At the DD-r²SCANH level, the Li-Ti-Rh-Pb compound LiTiRhPb (F-43m, cubic) (at a pressure of 10 GPa) shows a calculated direct gap Eg,dir of 1.890 eV.